DFT results

PBEsol ΔSCF on r2SCAN+rVV10 geometries run on β-Si3N4 (0001) with surface densities of 6.0 nm⁻² for NH2 and 6.0 nm⁻² for NH, surface N atom (bonded to 2 H and Si, and to Hf of the adsorbate; donating an H bond to N; level with the adsorbate-free surface's top heavy atom; one of 3 alike) beside the adsorbed product of the step N-H* + HfCl4 → N-HfCl3* + HCl, adsorption density 0.67 nm⁻² (remark: its lab check passed, but had no case like this; the product may have lower forms) finished: EB(N 1s) (adsorbate-free surface E_vac = 0, calibrated to one experimental line) = 402.23 eV, N 1s binding energy shift relative to the substrate peak = 1.68 eV